DFT results

| Formula | Symmetry | System | Functional | Remark | Result |
|---|---|---|---|---|---|
| zinc blende gallium phosphide | F$\bar{4}$3m, No. 216 | point defect Sn$_{P}$, charge 0, spin 1/2, about C1 symmetry, nucleus: Ga with 3 P at 2.33 to 2.34 Å and 1 Sn at 2.66 Å, 2.66 Å from the atom with the most spin | r2SCAN on HSE06 geometries | - | net spin on the atom (in its Voronoi cell) 0.176 electrons |
| monoclinic zirconia | P2$_1$/c, No. 14 | (Cl$_{O}$ + Hf$_{Zr}$) complex, charge 0, spin 1/2, on the O site with 3 Zr at a mean 2.09 Å, about C1 symmetry, nucleus: Zr with 7 O at 2.06 to 2.30 Å, 3.3 Å from the atom with the most spin | r2SCAN on HSE06 geometries | - | net spin on the atom (in its Voronoi cell) 0.022 electrons |
| cubic Y2O3 | Ia-3 | Al on Y's site next to Zr on Y's site, charge 0, spin 1/2, on the Y site with 6 O at a mean 2.28 Å and the Y site with 6 O at a mean 2.28 Å, about C1 symmetry, nucleus: Y with 6 O at 2.26 to 2.34 Å, 3.85 Å from the atom with the most spin | DFT-HSE06 | - | net spin on the atom (in its Voronoi cell) 0.086 electrons; net s spin on the atom (in its PAW sphere) 0.005 electrons; net p spin on the atom (in its PAW sphere) 0.009 electrons; net d spin on the atom (in its PAW sphere) 0.044 electrons; net f spin on the atom (in its PAW sphere) 0.002 electrons |
| wurtzite GaN | P63mc | Al on Ga's site next to F on N's site, charge +1, spin 1/2, about Cs symmetry, nucleus: F with 1 Al at 1.81 Å, part of the defect, 2.66 Å from the atom with the most spin | r2SCAN on HSE06 geometries | this charge is never the stable one | net spin on the atom (in its Voronoi cell) 0.127 electrons |
| monoclinic hafnium oxide | - | (F$_{O}$ + Mg$_{Hf}$) complex, charge 0, spin 1/2, on the O site with 3 Hf at a mean 2.08 Å, about C1 symmetry, nucleus: F with 1 Mg at 2.07 Å and 2 Hf at 2.14 to 2.23 Å, part of the defect, 2.72 Å from the atom with the most spin | r2SCAN on HSE06 geometries | this charge is never the stable one | net spin on the atom (in its Voronoi cell) 0.002 electrons |
| zinc-blende GaAs | F-43m | O on As's site next to Si on Ga's site, charge -1, spin 1/2, about Cs symmetry, nucleus: Ga with 4 As at 2.46 to 2.48 Å, 4.48 Å from the atom with the most spin, mean of 2 alike | DFT-HSE06 | this charge is never the stable one | net spin on the atom (in its Voronoi cell) 0.029 electrons; net s spin on the atom (in its PAW sphere) 0.011 electrons; net p spin on the atom (in its PAW sphere) 0.011 electrons; net d spin on the atom (in its PAW sphere) 0.002 electrons |
| diamond-cubic Ge | Fd-3m | Cr on Ge's site, at the measured lattice, charge -1, spin 3/2, about C3v symmetry, nucleus: Ge with 4 Ge at 2.45 to 2.46 Å, 3.97 Å from the atom with the most spin, mean of 6 alike | DFT-HSE06 | may be spin-contaminated; sensitive to the k-mesh | net spin on the atom (in its Voronoi cell) -0.018 electrons; net s spin on the atom (in its PAW sphere) 0.001 electrons; net p spin on the atom (in its PAW sphere) -0.008 electrons; net d spin on the atom (in its PAW sphere) -0.002 electrons |
| diamond cubic Si | Fd-3m | Au on Si's site next to interstitial vanadium (V, which isn't a vacancy), charge +2, spin 1, about C2v symmetry, nucleus: Si with 4 Si at 2.35 to 2.42 Å and 1 V at 2.77 Å, 2.77 Å from the atom with the most spin, mean of 4 alike | DD-PBE0 on HSE06 geometries | - | net spin on the atom (in its Voronoi cell) 0.053 electrons |